Computed values

Crystal  Symmetry  Theory  Volume [Å^3/atom]
tetragonal Ca1 Hf2 O12 Sn2 Sr3  P-4  GGA-PBEsol  13.2